First-principles data

| crystal | case | method | remark | (0/-1) charge transition level above the a-InGaZnO4 VBM [eV] |
|---|---|---|---|---|
| N_O point defect close to the interface of amorphous SiO2 on amorphous InGaZnO4 | mixed Ga/In/Zn coordination (1/1/2), 3.0 Å inside a-InGaZnO4 from interface 1 | r2SCAN | one site in one model; a metastable level in HSE06; the glass itself may hold the carrier; not converged with the cell's size; the same calculation in HSE06 missed its lab check | 1.04 |